First-principles data

## monoclinic hafnium oxide [P2₁/c, monoclinic], substitutional vanadium impurity at the Hf site, net spin 1 μB at charge +2 and 0 μB at charge +1
DFT-r2SCAN results
remark: the same atoms are lower as another defect; one charge would lose its carrier to a band; the host also self-traps holes; from an extrapolated curve; such barriers missed their lab check, and real ones can be far lower
classical barrier for hole capture at charge state +1 (configuration-coordinate diagram): 0.40 eV
Marcus-theory energy barrier to hole capture, initial charge +1: 0.40 eV

## beta-silicon nitride [P6₃/m, hexagonal], substitutional Y impurity at the Si site, net spin 2 μB at charge +1 and 1 μB at charge 0
DD-r2SCAN results
remark: it has rearranged away from the named sites; from an extrapolated curve; such barriers missed their lab check, and real ones can be far lower
classical barrier for hole capture at charge state 0 (configuration-coordinate diagram): 0.00 eV

## α-quartz silica [P3₂21, trigonal], substitutional Fe impurity at the Si site, net spin 3 μB at charge +1 and 4 μB at charge 0
DFT-r2SCAN results
remark: from an extrapolated curve; such barriers missed their lab check, and real ones can be far lower
classical barrier for hole capture at charge state 0 (configuration-coordinate diagram): 0.08 eV
Marcus-theory energy barrier to hole capture, initial charge 0: 0.09 eV

## silicon, substitutional Au complexed with substitutional Te, net spin 1 μB at charge 0 and 0 μB at charge -1
DFT-HSE06 results
remark: the carrier changes its orbital on the way; such barriers missed their lab check, and real ones can be far lower
classical electron trapping barrier from configuration-coordinate potential energy curves, defect charge 0 before capture: 0.02 eV
nonradiative electron capture barrier in the Marcus approximation, charge state 0 before capture: 0.01 eV
Marcus-theory energy barrier to hole capture, initial charge -1: 1.03 eV

## 4H-silicon carbide, substitutional N impurity at the C site complexed with H in an interstitial position, on the quasi-cubic site of C, net spin 0 μB at charge +2 and 1 μB at charge +1
DFT-HSE06 results
remark: a lower electronic state was found; it has rearranged away from the named sites; one charge is never the lowest (negative U); the pair isn't bound at some charges; one vibration describes it poorly; from an extrapolated curve; such barriers missed their lab check, and real ones can be far lower
classical electron trapping barrier from configuration-coordinate potential energy curves, defect charge +2 before capture: 0.02 eV
nonradiative electron capture barrier in the Marcus approximation, charge state +2 before capture: 0.09 eV
Marcus-theory energy barrier to hole capture, initial charge +1: 0.00 eV

## gallium nitride, substitutional Au impurity at the Ga site, net spin 1 μB at charge -1 and 0 μB at charge -2
DFT-r2SCAN results
remark: such barriers missed their lab check, and real ones can be far lower
classical electron trapping barrier from configuration-coordinate potential energy curves, defect charge -1 before capture: 0.01 eV
nonradiative electron capture barrier in the Marcus approximation, charge state -1 before capture: 0.01 eV
Marcus-theory energy barrier to hole capture, initial charge -2: 1.10 eV